Be2CaMgTe4 (I-4) by HSE06 with spin-orbit coupling where it matters, averaged at 300 K, over all directions -> HSE06 mean hole effective mass m_h* 0.70 m_0
AsNaSr(10-10) (P-62m) by r²SCAN -> surface energy γ 0.75 J/m²
CsMg6Ti11Cd3ZnB30 (P3m1) by r²SCAN -> magnetic moment 0.00 Bohr magnetons per atom
AlO4V2(100) (Fd-3m), slab: large by the study of adsorption in BEEF-vdW (on RPBE's structures) -> BEEF-vdW ensemble uncertainty in the H adsorption energy 0.12 eV
CsO4Tc(110) (Pbcn) by r²SCAN+rVV10 (remark: perhaps lowered by a distortion) -> surface energy γ 0.20 J/m²
Pd27Rh3Y10 (I4/m) by r²SCAN -> ΔE_f -0.83 eV per atom
Ti3O2 (R-3m) by r²SCAN -> volumetric mass density 5.20 g/cm^3, cohesive energy of the solid 6.13 eV per atom, DOS(E_F) 0.523 per eV per atom
Cs2Ga2O(BO3)2 (P-31c) by r²SCAN -> G 22 GPa, elastic modulus 57 GPa
Ni7Ge3 (C2/c), (001) surface by r²SCAN (remark: on (001), O next to Ge and Ni, H to Ni) -> r²SCAN co-adsorption energy of adjacent H2O fragments -0.42 eV
AgAuGaInO4 (P2_1/m) by r²SCAN -> r2SCAN high-frequency relative permittivity 5.84
CuBe3AlO5 (R-3m), (01-12) surface by r²SCAN -> ionization potential 3.53 eV
MnPV (Pnma) by r²SCAN+rVV10 -> volume 11.8 Å³/atom
Al7GeSr2 (P4/mmm) by r²SCAN -> magnetic moment 0.00 Bohr magnetons per atom
B2C6Ta7(010) (Immm) by r²SCAN -> surface energy γ 0.98 J/m²
PbTiO4 (I41md) by HSE -> magnetic moment 0.00 Bohr magnetons per atom
InTa3S6 (P-62m) by r²SCAN+rVV10 -> volumetric mass density 6.47 g/cm^3, cohesive energy of the solid 5.75 eV per atom, DOS(E_F) 0.433 per eV per atom
KCu2PSe4 (P213) by r²SCAN+rVV10 -> volumetric mass density 4.46 g/cm^3, formation energy ΔE_cp relative to the most competing phases 122 meV/atom, cohesive energy of the solid 3.31 eV per atom
AlCoW8 (Cmmm) by r²SCAN -> largest atom-resolved magnetic moment 1.38 μ_B, saturation magnetization 0.00 T, absolute value of the spin polarization at E_F 0.00 %, energy advantage of parallel spin alignment over the best alternative arrangement -39 meV per magnetic atom
CuGaSr (P2_13) by r²SCAN -> calculated band gap 0.00 eV
Cu6Ge(10-14) (R-3m) by r²SCAN -> work function φ 4.44 eV
AuCoO2(10-10) (P6_3/mmc), no spin by r²SCAN+U -> surface energy γ 1.33 J/m²
L21 AlCo2V(331) by r²SCAN -> work function φ 4.23 eV
ScS2 (C2/m) by r²SCAN -> magnetic moment 0.00 Bohr magnetons per atom
C49 TiSi2 (Cmcm), (131) surface by r²SCAN -> adsorption energy of intact H2 (r²SCAN) -0.45 eV